Simulation summary

formula  space group  theory  heat of formation [eV per atom]
cubic Pt6Al2B  Fm-3m  r2SCAN  -0.59
(I2)(AsF6)  C2/m  r²SCAN+rVV10  -1.79
Ba2SrBiN  P4/mmm  r²SCAN+rVV10  -1.03
rhombohedral CsTcF6  R-3m  r2SCAN  -2.62
WFeB2  Amm2  r2SCAN  -0.28
monoclinic KNa2In3I6  C2/m  r²SCAN+rVV10  -0.98
hexagonal LaCoZn  P-62m  r2SCAN  -0.06
CsRb2LaI6  R3  r²SCAN+rVV10  -1.71
tetragonal Cs2TaBr5Cl  I4mm  r²SCAN+rVV10  -1.65
monoclinic Ti3Ni2Pd2As4  Pm  r2SCAN  -0.74
FeRh6Zn5  Immm  r2SCAN  -0.42
tetragonal Pt4AlSi  P4/mmm  r2SCAN  -0.86
cubic double perovskite Ba2GdNbO6  -  r2SCAN  -3.34
orthorhombic Rb2CoFeS4  Fddd  r²SCAN+rVV10  -0.94
trigonal Sr6NiPt  P-31c  r2SCAN  -0.26
Sr2Pd3Al9  C2/c  r2SCAN  -0.60
Cs6RaBr8  R-3  r²SCAN+rVV10  -2.09
cubic LiBa2AgH6  Fm-3m  r2SCAN  -0.47
tetragonal Fe2CoB2  P4/mbm  r2SCAN  -0.23
monoclinic YSbO4  C2/c  r2SCAN  -2.59
trigonal YbRu2O6  P-31m  r2SCAN  -1.78
YbZrSi2O7  C2  r2SCAN  -3.31
tetragonal Y2TiPt3Al4  P-4m2  r2SCAN  -1.00
monoclinic PuZrF7  P21  r²SCAN+U  -4.09